Simulation summary

Formula  Symmetry  Functional  Remark  E$_{f}$ [eV per atom]
Cs$_{2}$CaClI$_{3}$  Immm, orthorhombic  SG4  doubtful: it includes the strain energy of another functional's geometry  -1.79